Formula & System & Method & Remark & Mean net Bader charge of La [e] & Mean net Bader charge of Zr [e] & Mean net Bader charge of O [e] \\
\hline
La-doped, O-deficient tetragonal ZrO$_2$ (P42/nmc) with La on 6.25% of cation sites and compensating vacancies on 1.56% of O sites & epitaxially strained to the (111) plane of the polar phase at +2% biaxial strain, in its own lowest-energy orientation, single Zr$_{30}$La$_2$O$_{63}$ SQS & r2SCAN+rVV10 & the tetragonal cell is distorted, and is tetragonal only on average & 2.15 & 2.69 & -1.35 \\